Simulation summary

transition-state theory on optB88-vdW//r2SCAN+rVV10 (no better than guessing on published processes) gives the initial uptake of HfCl4 after the inhibitor 2,2,6,6-tetramethyl-3,5-heptanedione (enol) (100 Pa; a full layer wherever it stays) on bare Ru(0001) vs. a-HfO<sub>2</sub> (6.7 OH/nm²) (precursor at 10 Pa) (remark: r2SCAN+rVV10 missed its lab check on sticking probabilities; first steps on ideal surfaces, not a film's selectivity; one patch of a glass that a learned potential made; the limits are for a further step that takes 1 s or no time; this approach missed its lab check on selectivity; uptake on Ru(0001) is rough) a log10 uptake-rate ratio, Ru(0001) over HfO<sub>2</sub>, at 150 °C (lower bound) of 4.2, a log10 uptake-rate ratio, Ru(0001) over HfO<sub>2</sub>, at 250 °C (lower bound) of 4.4, an orders of magnitude by which uptake on Ru(0001) is faster than on HfO<sub>2</sub> at 150 °C, upper limit of 7.1 and an orders of magnitude by which uptake on Ru(0001) is faster than on HfO<sub>2</sub> at 250 °C, upper limit of 8.8.